First-principles data

formula & space group & case & method & result \\
\hline
HfTe2 & P63mc & -0.8% biaxial strain in the (0001) plane & r2SCAN+rVV10 & DOS within ~0.2 eV of E$_{F}$ 0.217 states/eV per atom \\
TiMn$_{4}$Al & F$\bar{4}$3m, no. 216 & (111)-plane biaxial strain: -4.5%, cell clamped out of plane & rSCAN & DOS within ~0.2 eV of E$_{F}$ 1.060 states/eV per atom; energy difference ΔE with respect to the unstrained lattice 89.91 meV atom⁻¹; direction-averaged in-plane stress σ$_{ip}$ (positive for tension) -29.65 GPa \\
NbPt$_{2}$SSe$_{5}$ & P3m1, no. 156 & under 1 GPa & rev-vdW-DF2 & DOS within ~0.2 eV of E$_{F}$ 0.355 states/eV per atom \\
TiCu$_{2}$Al & P6$_{3}$/mmc, no. 194 & (0001)-plane biaxial strain: +1.5%, cell clamped out of plane & revTPSS & DOS within ~0.2 eV of E$_{F}$ 0.430 states/eV per atom \\
Nb$_{4}$W$_{5}$ & I4/mmm, no. 139 & uniaxially strained by +2.4% along [110] & vdW-DF2 & DOS within ~0.2 eV of E$_{F}$ 0.577 states/eV per atom \\
Zn$_{2}$In$_{2}$GaGe & P1, no. 1 & (001)-plane biaxial strain: +1.6%, cell clamped out of plane & HISS+SOC & DOS within ~0.2 eV of E$_{F}$ 0.296 states/eV per atom \\
ZrNi$_{4}$Sb & F$\bar{4}$3m, no. 216 & (001)-plane biaxial strain: +2.4% & HSE03 & DOS within ~0.2 eV of E$_{F}$ 0.159 states/eV per atom; spin polarization near the Fermi level -4.42 %; maximum local spin moment 0.470 μ_B \\
Ni$_{7}$Si & Fm$\bar{3}$m, no. 225 & uniaxially strained by -1.2% along [111] & r2SCAN meta-GGA & DOS within ~0.2 eV of E$_{F}$ 0.912 states/eV per atom; spin polarization near the Fermi level -59.07 %; maximum local spin moment 0.776 μ_B \\